With r2SCAN with half a core hole, we obtain for an O atom (neighbours Zn at 1.88 Å (which has 4 O), Zn at 1.89 Å (4 O), Zn at 1.90 Å (5 O)) in a-GaZnO (Ga:Zn = 1:2) (defect-free, melt-quenched sample 1, broadened by 1 eV, energy scale aligned to the experimental peak of ZnO) (remark: such values missed their lab check; a learned potential made the glass) a photon energy at which the O K-edge absorption cross section first reaches 0.25 Mb of 531.59 eV, a centre of gravity of the oxygen K-edge X-ray absorption spectrum over 528–548 eV of 538.79 eV, a 1st peak energy in O K-XANES (of 2 peaks) of 536.5 eV and a position of the 2nd of 2 oxygen K-edge absorption peaks of 543.1 eV. With r2SCAN with a full core hole, we obtain for an O atom (neighbours Ga at 1.86 Å (which has 5 O), Ga at 1.88 Å (5 O), Ga at 1.91 Å (5 O)) in amorphous mixed oxide of indium, gallium and zinc in the atomic proportions 1:4:1 (defect-free, melt-quenched sample 7, broadened by 1 eV, energy scale aligned to the experimental peak of ZnO) (remark: such values missed their lab check; a learned potential made the glass) a photon energy at which the O K-edge absorption cross section first reaches 0.25 Mb of 532.71 eV, a centre of gravity of the oxygen K-edge X-ray absorption spectrum over 528–548 eV of 539.18 eV, a 1st peak energy in O K-XANES (of 2 peaks) of 535.2 eV and a position of the 2nd of 2 oxygen K-edge absorption peaks of 542.1 eV.